Simulation summary

AlBP2 [R3m], under 8 GPa; PBE0; calculated direct band gap: 3.168 eV
Ag2HfSeTe2 [Cmc21]; HSE06 hybrid DFT; calculated direct band gap: 0.766 eV; hole effective mass m_h* harmonically averaged over directions: 0.239 m₀
ZnGeN2 [I-42d], (001) plane strained biaxially by +1%, remaining dimensions unchanged; DFT-LDA; calculated direct band gap: 1.702 eV [experiment: unstrained ZnGeN2 (Pna21): band gap 3.2 eV]
Sr2Li2AsPO8 [Amm2]; r2SCAN+D3(BJ); calculated direct band gap: 4.457 eV